DFT results

r2SCAN+rVV10 predicts that a free-standing (-111) film of 5 cation layers cut from monoclinic (P21/c) HfO2 (with 4 × (O replaced by NH) on each face per 44 Å² cell) (remark: not checked against measurements; sensitive to the arrangement of H; the k-mesh can miss a band edge) has an electron affinity (from the bulk band edge, mean of both faces) of 0.81 eV. r2SCAN molecular dynamics predicts that the recoil ejection of F from the surface of initially bare W(110), then modified (added F: 7.1 per nm²) (kick along the outward normal to the F atom, which has 2 F-W bonds to the surface and is outermost, 0.85 nm² cell at 0 K) (remark: not checked against measurements) has an outward kinetic energy left to the F once it has escaped (estimated after a recoil of 5.525 eV) of 0.18 eV and an outward kinetic energy left to the F once it has escaped (estimated after a recoil of 7.684 eV) of 2.35 eV. PBE0-D3(BJ) predicts that the gas-phase reaction ZnMe(NEt2) → ZnHMe + EtN=CHMe (remark: not checked against measurements) has a reaction enthalpy at 298 K of 101.5 kJ/mol and a reaction entropy at 298 K and 1 bar of 158 J/(mol K). HSE06 hybrid DFT gives a Si dangling bond (backed by two Si and one O) near the interface of HfSiO4 on Si(001) (0.6 Å into the Si from interface 2, the lower (001) face of Si against HfSiO4, total charge +1, reaction: Si-H + H in a bond of the channel → bare Si + H2) (remark: one path at one site in one model; this method missed its lab check) an energy of the initial state relative to the neutral dangling bond alone, H2 in the gas and a hole at the valence edge of Si of -1.01 eV, an energy of the transition state relative to the neutral dangling bond alone, H2 in the gas and a hole at the valence edge of Si of 0.64 eV and an energy of the final state relative to the neutral dangling bond alone, H2 in the gas and a hole at the valence edge of Si of -0.24 eV. PBEsol on rescaled r2SCAN geometries (VASP) predicts that phosphorus occupying the silicon site at a triple Shockley fault with (5,3) stacking on the (0001) plane of SiC (silicon carbide) (P63mc, hexagonal) (4H polytype, Zhdanov symbol read towards the Si-terminated face, charge state q = +1) (remark: not checked against measurements; uncertain by about 0.01 eV from the potential step across the fault) has a segregation energy (on the site nearest the fault plane, negative if bound, from the bulk's cubic site, from the side of the polar fault on which the guest's energy is lower) of 0.162 eV and a segregation energy (on the lowest site near the fault, negative if bound, from the bulk's cubic site, from the side of the polar fault on which the guest's energy is lower) of 0.096 eV. r2SCAN+rVV10 predicts that one N2 molecule in organosilicate glass (SiCOH) with two methyl groups to three Si (modelled as Si27C18O45H54) (at one cell's lowest site, centred 3.12 Å from the nearest atom of the undisturbed glass, closest contact N to H 2.66 Å, at rest) (remark: the glass is a bond-switching model) has a harmonic wavenumber of the guest with the glass held still (highest mode) of 2500 cm-1, a harmonic wavenumber of the guest with the glass held still (2nd highest mode) of 110 cm-1, a harmonic wavenumber of the guest with the glass held still (3rd highest mode) of 90 cm-1, a harmonic wavenumber of the guest with the glass held still (4th highest mode) of 80 cm-1, a harmonic wavenumber of the guest with the glass held still (5th highest mode) of 70 cm-1 and a harmonic wavenumber of the guest with the glass held still (6th highest mode) of 50 cm-1. r2SCAN on r2SCAN+rVV10 geometries gives a surface Si atom (bonded to 3 Co and 3 Si, and to O of the adsorbate; 0.1 Å below the adsorbate-free surface's top heavy atom) beside reacted CF3COOH (split into OH (on Co and Si) and C2F3O (on Co and Si)) on CoSi2(111) (bare, Si-Co-Si termination) (adsorbed at a surface density of 0.91 × 10¹⁴ per cm²) (remark: other products may be lower) a Bader charge of Si (ground state) of 1.11 e and a Bader charge of Si (with the core hole, counting its charge) of 0.26 e. HSE06 hybrid DFT predicts that interstitial Ni in ZrO2 (P42/nmc) (with the pure elements as reservoirs) (remark: a lower state may be missing; a hybrid suits this metal reservoir poorly; not checked against measurements) has a formation energy with Fermi level in mid gap of 1.26 eV, a most stable charge with Fermi level in mid gap of 2 e, a formation energy with Fermi level at valence band top (charge +4) of -7.19 eV, a formation energy with Fermi level at valence band top (charge +3) of -5.86 eV, a formation energy with Fermi level at valence band top (charge +2) of -4.48 eV and a formation energy with Fermi level at valence band top (charge +1) of -0.82 eV. DD-PBE0 gives the N-for-O substitution in amorphous Ga-Zn oxide with 5 Ga to every 1 Zn (3-fold O site, pre-defect bonds to Ga of 1.81/1.87/1.96 Å) (remark: a learned potential made the glass; not checked against measurements, and a related check on crystals missed; a single hole may be bound too weakly; one site in one model) a transition level below conduction band (+1/0) of 2.28 eV, a transition level below conduction band (0/-1) of 2.14 eV, a transition level above valence band (+1/0) of 2.36 eV and a transition level above valence band (0/-1) of 2.51 eV. scalar-relativistic r2SCAN predicts that an isolated pair of neutral Al and Os atoms (lowest electronic state found, spin-unrestricted) has a net number of unpaired spins (1.2 Å apart) of 1, a net number of unpaired spins (1.3 Å apart) of 1, a net number of unpaired spins (1.6 Å apart) of 3, a net number of unpaired spins (1.8 Å apart) of 3, a net number of unpaired spins (2 Å apart) of 3 and a net number of unpaired spins (2.2 Å apart) of 3. LAK on r2SCAN geometries predicts that an O atom (bonded to 2 In and 1 Zn at 1.96 to 2.08 Å) in InGaZnO4 in a low-density amorphous state at 4.75 g/cm³ (pristine structure from quench run 5) (remark: such values missed their lab check; a learned potential made the glass) has a quadrupole coupling C_Q of ¹⁷O of 4.00 MHz. r2SCAN on r2SCAN+rVV10 geometries predicts that a C atom (bonded to 3 H and Al; one of 2 alike) of intact adsorbed AlMe2(OiPr) on SiO2(101) (α-cristobalite, OSiMe3: 2.4 nm⁻², OH: 2.4 nm⁻²) (adsorbed at a surface density of 0.61 × 10¹⁴ per cm²) (remark: one of several forms of this termination) has a Bader charge of C (ground state) of -0.62 e, a Bader charge of C (with the core hole, counting its charge) of -1.37 e, an adsorbate's gain of Bader electrons with the core hole (which overstates the charge transfer) of 0.11 and a range of the initial-state C 1s shifts over the like atoms (highest less lowest) of 0.33 eV. GGA-PBEsol predicts that interstitial H at the coincidence interface of C54 TiSi2(001) with bcc Ta(110) (solute coverage of one atom per 1.18 nm², 6 surface cells matched to 15, twisted by 10.7°, Ta under 1.6% and 0.2% strain, shortest axis taken as a and longest as c) (remark: the same calculation in r2SCAN missed its lab check; an idealized interface, with no sites tried inside the Ta; the conductor would break within itself first) has a Rice-Wang change in the work of separation per solute atom (negative if embrittling) (solute on the Ta fracture surface) of -0.60 eV. optB88-vdW on rev-vdW-DF2 geometries predicts that an ordered monolayer of the thiol C2H6S (R-SH → RS* + ½ H2, R = ethyl) on clean ruthenium (0001) surface (molecules packed at 4.54 per nm², 2 to a cell) (remark: not checked against measurements) has a reaction energy per molecule (from the uncoated surface and the gas, negative if favourable) of -2.22 eV. DFT-LDA gives Bi-doped, O-deficient tetragonal HfO2 (P42/nmc) with Bi on 12.5% of cation sites and compensating vacancies on 3.12% of O sites (σ = 0, single SQS configuration, Hf28Bi4O62) (remark: the same calculation in r2SCAN+rVV10 missed its lab check; the tetragonal cell is distorted, and is tetragonal only on average) an energy relative to the polar Pca21 phase of -13.1 meV per formula unit. B2GP-PLYP-D3(BJ)//ωB97X-D3(BJ) predicts that the gas-phase ion-pair formation e⁻ + WO2(NMe2)2 → WO(NMe2)2⁺ + O⁻ + e⁻ (remark: not checked against measurements) has a thermochemical threshold energy at 0 K of 12.20 eV.